DFT results

Cd3Zn2Se2Te3 (Imm2) by PET-OMat-S (machine-learned potential) → V/N 30.9 Å³/atom
SnInO4 (I-4m2, no. 119), ε_biax = -1.2% in the (110) plane by DFT (PBEsol) → V/N 14.4 Å³/atom
Mo4NiGaC2 (P-6m2) by r2SCAN meta-GGA → V/N 12.9 Å³/atom
WAl4 (I4/m, no. 87) by r2SCAN meta-GGA → V/N 15.1 Å³/atom
Hf3ZrPd4Ge4 (Pm), +0.5% biaxial strain in the (001) plane by DFT (PBEsol) → V/N 16.6 Å³/atom
Pt7In3 (C2/m) by DFT (PBEsol) → V/N 16.2 Å³/atom
Ag2MgSiS4 (Pmn2_1, no. 31) by r2SCAN meta-GGA → V/N 21.6 Å³/atom
Au4In3Sn3Sb2 (R3m), +1% biaxial strain in the (0001) plane by r2SCAN meta-GGA → V/N 25.1 Å³/atom
Nb2Cu (P6_3/mmc, no. 194), at 10 GPa by MACE-MPA-0 (machine-learned potential) → V/N 15.4 Å³/atom
YCoF5 (C2/c, no. 15) by PET-OMat-S (machine-learned potential) → V/N 15.0 Å³/atom
Ba4PdCuZn2 (P-6m2) by vdW-DF2 → V/N 39.3 Å³/atom
C12H12Cl4AuN2 (P-1, no. 2), at 1 GPa by r2SCAN+D3(BJ) → V/N 11.0 Å³/atom
Sr6AgIn (I4/mmm, no. 139), -1.5% [110] uniaxial strain by r2SCAN meta-GGA → V/N 43.4 Å³/atom
NbWMoS6 (P3m1, no. 156) by rVV10 → V/N 18.9 Å³/atom
Mg2Pd2Ga (Immm, no. 71) by DFT (PBEsol) → V/N 17.2 Å³/atom
InCuTiCl6 (P312, no. 149) by HSE06 hybrid DFT → V/N 27.5 Å³/atom
Ba4Bi2Se (I4/mmm, no. 139) by r2SCAN meta-GGA → V/N 47.4 Å³/atom
SrAu3Ni2 (P6/mmm, no. 191) by MS1 → V/N 18.0 Å³/atom
LiScSe2 (P3m1, no. 156) by r2SCAN meta-GGA → V/N 22.6 Å³/atom
Fe2Pd9Bi (I4/mmm, no. 139), at 5 GPa by DFT (PBEsol) (remark: not the ground state) → V/N 14.6 Å³/atom
Sr3AsClBr2 (P4/mmm, no. 123) by HSE06 hybrid DFT → V/N 34.2 Å³/atom
MgAg2SnS4 (P-42m, no. 111) by r2SCAN meta-GGA → V/N 23.8 Å³/atom
PbBi4S7 (Cm, no. 8) by r2SCAN+rVV10 → V/N 26.1 Å³/atom
PdAg3 (P6_3/mmc, no. 194) by SevenNet-l3i5 (machine-learned potential) → V/N 17.3 Å³/atom
BaRhPb3 (I4mm, no. 107) by HSE06 hybrid DFT → V/N 28.9 Å³/atom
B2S2O9 (C2), +1.5% biaxial strain in the (001) plane by rev-vdW-DF2 → V/N 10.9 Å³/atom
Na3CrCl6 (P-31c) by DFT (PBEsol) → V/N 23.9 Å³/atom
NiCdC6N6 (Fm-3m, no. 225) by r2SCAN meta-GGA → V/N 21.9 Å³/atom
CuH3NBr (P21) by MACE-MPA-0+D3(BJ) (machine-learned potential) → V/N 12.4 Å³/atom
Cd4Mg3S2Se5 (R3m), -1.2% biaxial strain in the (11-20) plane by r2SCAN meta-GGA → V/N 20.8 Å³/atom
Mg2STe (Pmc2_1, no. 26) by HSE06 hybrid DFT → V/N 27.6 Å³/atom
C3Se8 (P-1, no. 2), at 1 GPa by rVV10 → V/N 22.6 Å³/atom